Computed values

| Formula | Symmetry | System | measured | Theory | Remark | Result |
|---|---|---|---|---|---|---|
| ZrVSi2 | Pmn21 | - | - | DFT (LDA) | - | maximum first-shell bond length around zirconium 2.892 Å |
| In2BrI | Cm | +2% biaxial strain in the (001) plane | - | DFT (LDA) | doubtful: the k-points may have missed a band edge, or a crossing of bands | computed energy band gap 0.5 eV |
| Ni3PtSi4 | Pm | +1.5% biaxial strain in the (001) plane, other dimensions held | - | GFN1-xTB (tight binding) | doubtful: it relaxed to a cell whose proportions differ from the given one's by over 8% | E_strained − E_unstrained 4.072 meV atom⁻¹; average in-plane stress (σxx + σyy)/2 (tensile > 0) 2.640 GPa |
| HgCuAgI4 | P222 | -2% biaxial strain in the (001) plane | - | PET-MAD-S 1.6 (machine-learned potential) | - | V/N 35 Å3/atom |
| Nb2SrC2 | P2/m | - | - | DFT-r2SCAN | - | enthalpy of formation 0.0 eV/atom |
| LaYGa2O6 | P4/mmm | - | - | GW (G0W0@PBE) | - | computed lowest direct bandgap 4.524 eV |
| VAlBa2O6 | P4/mmm | - | - | DFT-PBE | - | unit-cell edge length a 3.931 Å; c 8.056 Å; crystal density 5.982 g cm⁻³; average nearest-neighbor distance 2.097 Å |
| PdPt3Ge2Si2 | Pm | +1.6% uniaxial strain along [001], other dimensions held | - | DFT-r2SCAN | - | N(E) within ~0.2 eV of EF 0.247 states/eV per atom; E_strained − E_unstrained 2.930 meV atom⁻¹; σ (uniaxial, tension positive) 3.796 GPa |
| L10 FeNi | P4/mmm | -1.5% uniaxial strain along [001] | unstrained FeNi (tetrataenite, P4/mmm): density 8.28 g/cm³; unstrained FeNi (tetrataenite, tetraauricupride type, P4/mmm): a = 2.533, c = 3.582 Å (primitive tetragonal cell, Z=1) | DFT-PBE | - | unit-cell edge length a 2.528 Å; c 3.519 Å; crystal density 8.453 g cm⁻³; average nearest-neighbor distance 2.509 Å; minimum first-shell coordination distance d_min of Fe 2.509 Å; maximum first-shell bond length around iron 2.528 Å |
| Cd3Ni4Si3 | Pm | - | - | DFT-r2SCAN | - | N(E) within ~0.2 eV of EF 0.261 states/eV per atom |
| Ti3HfSi4 | P21/m | -2.25% uniaxial strain along [100], other dimensions held | - | MACE-MPA-0 (machine-learned potential) | - | E_strained − E_unstrained 7.411 meV atom⁻¹; σ (uniaxial, tension positive) -7.009 GPa |
| NbTa3O10 | Pmm2 | +1.5% biaxial strain in the (001) plane | - | DFT-PBEsol | - | mh* (harmonic average over directions) 1.792 m_e |